| Crystal | Case | Theory | Electron effective mass [electron masses] |
|---|---|---|---|
| ordered In0.5Ga0.5Se | isolated sheet | DFT (PBEsol) | 0.15 |